DFT results

- monoclinic CsNO2 in C2, No. 5: SevenNet-0+D3(BJ) (machine-learned potential) lowest ω_opt(Γ) (< 0 if imaginary) 85.49 cm^-1
- tetragonal Na2CsBN2 in I4/mmm, No. 139: PBEsol lowest ω_opt(Γ) (< 0 if imaginary) 88.11 cm^-1, mean clamped-ion dielectric constant 3.761, static refractive index n(0) averaged over directions 1.939, optical birefringence (extraordinary minus ordinary) 0.081
- tetragonal Ni8Co in I4/mmm, No. 139: r²SCAN lowest ω_opt(Γ) (< 0 if imaginary) 188.1 cm^-1
- trigonal AlBP2 in P3m1, No. 156, uniaxial [1-100] strain of +1%: r²SCAN lowest ω_opt(Γ) (< 0 if imaginary) 138.0 cm^-1, average lattice thermal conductivity at 300 K 53.21 W m⁻¹ K⁻¹, κL (⊥ c, 300 K) 53.49 W m⁻¹ K⁻¹, c-axis lattice thermal conductivity at 300 K 52.65 W m⁻¹ K⁻¹, mean phonon thermal conductivity κph at 300 K, excluding phonon-isotope scattering 53.91 W m⁻¹ K⁻¹
- NiAs-type BaO in P63/mmc, +2.4% uniaxial strain along [1-100], other dimensions held: SG4 lowest ω_opt(Γ) (< 0 if imaginary) 76.19 cm^-1, mean clamped-ion dielectric constant 4.648, static refractive index n(0) averaged over directions 2.156 [expt.: unstrained BaO (Fm-3m): electronic permittivity = 3.9 (square of refractive index); unstrained BaO (cubic, Fm-3m): refractive index = 1.9841 (single crystal, at 589 nm, 298 K)]
- LaHBrI in R3m, at 1.5 GPa: SevenNet-l3i5+D3(BJ) (machine-learned potential) lowest ω_opt(Γ) (< 0 if imaginary) 74.10 cm^-1
- trigonal Cd3Ir2 in P-3m1, No. 164: BEEF-vdW lowest ω_opt(Γ) (< 0 if imaginary) 69.21 cm^-1
- monoclinic InAgAu4 in C2/m, No. 12, uniaxial [001] strain of -0.8%: PBEsol lowest ω_opt(Γ) (< 0 if imaginary) 53.00 cm^-1